DFT results

According to HSE06, Nb on Si's site in diamond cubic Si [Fd-3m] (charge -1, spin 1, about Td symmetry, nucleus: Si with 4 Si at 2.34 to 2.36 Å, 3.89 Å from the atom with the most spin, mean of 12 alike) (remark: the isotropic part lacks core polarization) has a weakest principal silicon-29 hyperfine coupling of -21.0 MHz, a median-magnitude eigenvalue of A(²⁹Si) of -21.0 MHz and a ²⁹Si principal hyperfine coupling constant of largest magnitude of -23.1 MHz.